First-principles data

The reaction Al-O + H2 → Al-H + H-O of one molecule with one Al-O bond in LaAlO₃ in non-crystalline form (one reaction site chosen for a low transition state: 1.78 Å bond, attacked Al 4-fold coordinated by O, leaving O linked to 3 Al and 1 La, making angles of 91°, 92° and 175° with the bond) was studied in rev-vdW-DF2 on r²SCAN+rVV10 geometries (remark: barely checked against measurements; a learned potential made the glass; probably about 0.2 eV too low, to judge by coupled cluster on molecules; the search is unsure in glasses with a metal; the attacked bond doesn't fully break), where its saddle-point energy (isolated molecule + pristine glass taken as zero) equals 0.99 eV and its reaction barrier measured from the molecule's most stable state beside the bond equals 0.95 eV.